DFT results

PdGaF6(010) in P-1, No. 2, 3.7 Å film by GGA-PBEsol -> surface energy 0.40 J/m^2
BaPtAl6 in P4/mmm, neutral Al-on-Pt antisite, 32-atom cell by r²SCAN -> average displacement of first-nearest-neighbor atoms away from the defect site 0.125 angstrom, maximum host-atom displacement Δr_max 0.126 angstrom
UNi2Al3 in Cmmm, No. 65, neutral missing Al atom (v_Al) (site 1 of 2), 36-atom cell, from the pure elements by r²SCAN -> defect formation energy 2.49 eV
Rh2Co5(11-20) in R-3m, No. 166, 3.8 Å film by GGA-PBEsol -> total magnetic moment per atom 1.52 μ_B/atom